Computed values

compound  symmetry  system  observed  theory  remark  result
amorphous SiO2 with 4.1 OH per nm²  -  tetrakis(dimethylamido)hafnium adsorbed on a full inhibitor layer of trimethoxy(phenyl)silane (bound by SiPh(OMe)3 + H* → SiC8H11O2* + CH4O; 2.1 per nm²), less one molecule per cell,, 1.45 nm² cell  -  transition-state theory on optB88-vdW//r2SCAN+rVV10  not checked against measurements; one patch of a glass that a learned potential made; the reference layer relaxed to a lower form; the slab has a lower form; with estimated vibrations  k<sub>B</sub> T² d ln k<sub>des</sub>/dT for molecular desorption at 250 °C 1.24 eV; common logarithm of k<sub>des</sub> in s⁻¹ for the molecularly adsorbed species leaving intact at 150 °C 4.3; common logarithm of k<sub>des</sub> in s⁻¹ for the molecularly adsorbed species leaving intact at 250 °C 7.1; common logarithm of k<sub>des</sub> in s⁻¹ for the molecularly adsorbed species leaving intact at 350 °C 9.0
amorphous InGaZnO4 of low density (5.53 g/cm³)  -  O atom (of a hydroxyl; neighbours In at 2.10 Å (which has 5 O), In at 2.10 Å (6 O); H at 0.990 Å; 0.99 Å from the defect) at interstitial H (charge +1; as a hydroxyl; nearest metals Ga at 2.5 Å, In at 2.7 Å, In at 2.7 Å, In at 2.8 Å and Zn at 3.1 Å)  -  r2SCAN ΔSCF  a learned potential made the glass; without the cell's charged background, about 0.2 eV higher per unit of positive charge  O 1s core-level binding energy shift relative to the O average in the defect-free film 0.87 eV
Al  Fm-3m  (223) surface, unreconstructed, vicinal to (111)  Al (Fm-3m): work function 4.41 eV  r2SCAN+rVV10 on rescaled PBEsol geometries  not checked against measurements  vacuum work function 4.23 eV
a-HfO<sub>2</sub> slab with 6.7 surface OH per nm²  -  reaction Ru(tmm)(CO)3 → Ru(tmm)(CO)2* + CO (Ru(tmm)(CO)3 = tricarbonyl(trimethylenemethane)ruthenium) at a full inhibitor layer of aniline (bound by aniline + OH* → C6H6N* + H2O; 4.2 per nm²), less one molecule per cell,, surface cell area 1.19 nm²  -  ωB97M-V//r2SCAN+rVV10  not checked against measurements; from a constrained structure, not a true saddle; one patch of a glass that a learned potential made  apparent barrier (transition state vs. separated reactants) 1.46 eV; transition-state energy relative to the adsorbed state 2.15 eV; shift of the transition-state energy by the inhibitor, inhibited less uninhibited surface, each at its best site 0.75 eV
amorphous In-Ga-Zn-O (In:Ga:Zn = 2:1:1)  -  In atom (bonded to 6 O; 3.58 Å from the defect) at interstitial H (charge -1; as H on metal; nearest metals Zn at 1.5 Å, Ga at 2.1 Å, In at 2.6 Å, In at 3.2 Å and Ga at 3.5 Å)  -  LAK on r2SCAN geometries  such values missed their lab check, which had only other elements; a learned potential made the glass; usually not the lowest form at this charge; the sign means little, as η is near 1  ¹¹⁵In quadrupolar coupling constant C_Q 206 MHz
NiAl  Pm-3m  in tension along [100], other stresses relaxed  -  r²SCAN  -  interatomic distance for the most elongated Ni–Ni neighbor pair under 27.5% tensile strain 3.647 angstrom; interatomic distance for the most elongated Ni–Ni neighbor pair under 30% tensile strain 3.719 angstrom; interatomic distance for the most elongated Ni–Ni neighbor pair under 32.5% tensile strain 3.790 angstrom; interatomic distance for the most elongated Ni–Ni neighbor pair under 35% tensile strain 3.862 angstrom; interatomic distance for the most elongated Ni–Ni neighbor pair under 37.5% tensile strain 3.933 angstrom
(011) ZrSi<sub>2</sub> surface  Cmcm  outer planes as cut: Zr/Si2/Zr/Si at depths of 0.0/0.5/1.0/1.2 Å, axes: 3.7 × 14.8 × 3.7 Å  -  RPBE//rev-vdW-DF2  not checked against measurements  surface energy (at mid-range chemical potentials) 1.58 J/m²
the gas-phase reaction AlBr3 → AlBr2 + Br  -  -  -  r2SCAN+rVV10//PBE0-D3(BJ)  not checked against measurements  heat of reaction, ΔH, at 298 K 400.4 kJ/mol